DFT results

When the strontium titanium oxide SrTi2O5 in C2 is calculated with r2SCAN, the shear modulus is 65 GPa and the E-modulus is 169 GPa.
When Zr5Ge2Sb2 in Cmce is calculated with r2SCAN+rVV10, the E_form is -0.92 eV atom⁻¹.